{"compound": "the reaction Pt(acac)2(g) + 3/2 SiH4(g) → Pt(s) + 3/2 SiH3OC(CH3)(CHC(CH3)(O))(g) + 1/2 CH3C(CH2)OH(g) + 1/4 C2H4(g) + 1/2 HCHO(g)", "system": "acac: acetylacetonate", "method": "optB88-vdW//rev-vdW-DF2", "remark": "this method missed its lab check, putting depositions too far uphill", "ΔE_elec of reaction [eV]": -1.05, "Gibbs free energy change at 200 °C for gaseous reactants and products each at 1 bar [eV]": -1.41, "Gibbs free energy change at 300 °C for gaseous reactants and products each at 1 bar [eV]": -1.50, "Gibbs free energy change at 400 °C for gaseous reactants and products each at 1 bar [eV]": -1.59}
{"compound": "reaction CoCp(CO)2(g) + 12 N2O(g) → Co(s) + 7 CO2(g) + 5/2 H2(g) + 12 N2(g)", "method": "rev-vdW-DF2", "remark": "this method missed its lab check, putting depositions too far uphill", "ΔE_elec of reaction [eV]": -28.29, "Gibbs free energy change at 200 °C for gaseous reactants and products each at 1 bar [eV]": -34.79, "Gibbs free energy change at 300 °C for gaseous reactants and products each at 1 bar [eV]": -35.95, "Gibbs free energy change at 400 °C for gaseous reactants and products each at 1 bar [eV]": -37.14}
{"compound": "reaction WBr5(g) + 5/2 H2(g) → W(s) + 5 HBr(g)", "method": "rev-vdW-DF2", "remark": "this method missed its lab check, putting depositions too far uphill", "ΔE_elec of reaction [eV]": 0.91, "Gibbs free energy change at 200 °C for gaseous reactants and products each at 1 bar [eV]": -0.20, "Gibbs free energy change at 300 °C for gaseous reactants and products each at 1 bar [eV]": -0.42, "Gibbs free energy change at 400 °C for gaseous reactants and products each at 1 bar [eV]": -0.63}
{"compound": "reaction Ru(tmm)(CO)3(g) + 13/3 O2(g) → Ru(s) + 4 CO2(g) + 3 CO(g) + 7/3 H2(g) + 2/3 H2O(g)", "system": "tmm: trimethylenemethane", "method": "r2SCAN+rVV10//rev-vdW-DF2", "remark": "this method missed its lab check, putting depositions too far uphill", "ΔE_elec of reaction [eV]": -14.56, "Gibbs free energy change at 200 °C for gaseous reactants and products each at 1 bar [eV]": -17.87, "Gibbs free energy change at 300 °C for gaseous reactants and products each at 1 bar [eV]": -18.46, "Gibbs free energy change at 400 °C for gaseous reactants and products each at 1 bar [eV]": -19.06}
{"compound": "the reaction MoO2(acac)2(g) + 3 H2O(g) → Mo(s) + 7/2 C2H4(g) + 3 HCHO(g) + 3 O2(g)", "system": "acac: acetylacetonate", "method": "optB88-vdW//rev-vdW-DF2", "remark": "this method missed its lab check, putting depositions too far uphill", "ΔE_elec of reaction [eV]": 19.57, "Gibbs free energy change at 200 °C for gaseous reactants and products each at 1 bar [eV]": 14.75, "Gibbs free energy change at 300 °C for gaseous reactants and products each at 1 bar [eV]": 13.88, "Gibbs free energy change at 400 °C for gaseous reactants and products each at 1 bar [eV]": 13.02}
{"compound": "reaction Mo(PF3)6(g) + 4 SiHCl3(g) → MoSi2(s) + 2 SiCl4(g) + 6 PF3(g) + 4 HCl(g)", "method": "r2SCAN+rVV10//rev-vdW-DF2", "remark": "this method missed its lab check, putting depositions too far uphill", "ΔE_elec of reaction [eV]": 6.03, "Gibbs free energy change at 200 °C for gaseous reactants and products each at 1 bar [eV]": 0.55, "Gibbs free energy change at 300 °C for gaseous reactants and products each at 1 bar [eV]": -0.49, "Gibbs free energy change at 400 °C for gaseous reactants and products each at 1 bar [eV]": -1.51}
{"compound": "reaction Cu(hfac)(cod)(g) + Zn(C2H5)2(g) → Cu(s) + Zn(C2H5)(hfac)(g) + cod(g) + 1/2 C2H4(g) + 1/2 C2H6(g)", "system": "cod: 1,5-cyclooctadiene, hfac: hexafluoroacetylacetonate", "method": "r2SCAN+rVV10//rev-vdW-DF2", "remark": "this method missed its lab check, putting depositions too far uphill", "ΔE_elec of reaction [eV]": -0.76, "Gibbs free energy change at 200 °C for gaseous reactants and products each at 1 bar [eV]": -1.54, "Gibbs free energy change at 300 °C for gaseous reactants and products each at 1 bar [eV]": -1.70, "Gibbs free energy change at 400 °C for gaseous reactants and products each at 1 bar [eV]": -1.85}
{"compound": "reaction Ir(hfac)(CO)2(g) + 3/2 HCHO(g) → Ir(s) + 2 CF3CHO(g) + 1/2 C2H4(g) + 7/2 CO(g)", "system": "hfac: hexafluoroacetylacetonate", "method": "rev-vdW-DF2", "remark": "this method missed its lab check, putting depositions too far uphill", "ΔE_elec of reaction [eV]": 2.73, "Gibbs free energy change at 200 °C for gaseous reactants and products each at 1 bar [eV]": -0.32, "Gibbs free energy change at 300 °C for gaseous reactants and products each at 1 bar [eV]": -0.90, "Gibbs free energy change at 400 °C for gaseous reactants and products each at 1 bar [eV]": -1.48}
{"compound": "reaction Ti(C6H6)2(g) + SiH3CH3(g) → TiSi(s) + 19/9 C6H6(g) + 2 H2(g) + 1/3 CH4(g)", "method": "rev-vdW-DF2", "remark": "this method missed its lab check, putting depositions too far uphill", "ΔE_elec of reaction [eV]": -1.18, "Gibbs free energy change at 200 °C for gaseous reactants and products each at 1 bar [eV]": -2.59, "Gibbs free energy change at 300 °C for gaseous reactants and products each at 1 bar [eV]": -2.86, "Gibbs free energy change at 400 °C for gaseous reactants and products each at 1 bar [eV]": -3.13}
{"compound": "reaction 13/3 Al(CH3)3(g) + ZrF4(g) → ZrAl3(s) + 4/3 AlF3(g) + 13/2 C2H6(g)", "method": "optB88-vdW//rev-vdW-DF2", "remark": "this method missed its lab check, putting depositions too far uphill", "ΔE_elec of reaction [eV]": -3.96, "Gibbs free energy change at 200 °C for gaseous reactants and products each at 1 bar [eV]": -3.38, "Gibbs free energy change at 300 °C for gaseous reactants and products each at 1 bar [eV]": -3.37, "Gibbs free energy change at 400 °C for gaseous reactants and products each at 1 bar [eV]": -3.33}
{"compound": "reaction Co(CH2CHCH2)(CO)3(g) + 2 SiH2Cl2(g) → CoSi2(s) + 3/2 C2H2(g) + 3 CO(g) + H2(g) + 4 HCl(g)", "method": "rev-vdW-DF2", "remark": "this method missed its lab check, putting depositions too far uphill", "ΔE_elec of reaction [eV]": 7.35, "Gibbs free energy change at 200 °C for gaseous reactants and products each at 1 bar [eV]": 2.67, "Gibbs free energy change at 300 °C for gaseous reactants and products each at 1 bar [eV]": 1.81, "Gibbs free energy change at 400 °C for gaseous reactants and products each at 1 bar [eV]": 0.95}
{"compound": "reaction 5 Ti(CH3)2Cp2(g) + 13 SiCl4(g) + 36 H2(g) → Ti5Si3(s) + 10 cyclo[CH(SiH3)CHCHCHCH](g) + 5 C2H4(g) + 52 HCl(g)", "method": "optB88-vdW//rev-vdW-DF2", "remark": "this method missed its lab check, putting depositions too far uphill", "ΔE_elec of reaction [eV]": 50.89, "Gibbs free energy change at 200 °C for gaseous reactants and products each at 1 bar [eV]": 37.48, "Gibbs free energy change at 300 °C for gaseous reactants and products each at 1 bar [eV]": 34.78, "Gibbs free energy change at 400 °C for gaseous reactants and products each at 1 bar [eV]": 32.14}
{"compound": "reaction Pt(CH3)2(CO)2(g) → Pt(s) + 3/2 C(s) + CO2(g) + 3/2 CH4(g)", "method": "r2SCAN+rVV10//rev-vdW-DF2", "remark": "this method missed its lab check, putting depositions too far uphill", "ΔE_elec of reaction [eV]": -2.94, "Gibbs free energy change at 200 °C for gaseous reactants and products each at 1 bar [eV]": -3.48, "Gibbs free energy change at 300 °C for gaseous reactants and products each at 1 bar [eV]": -3.59, "Gibbs free energy change at 400 °C for gaseous reactants and products each at 1 bar [eV]": -3.69}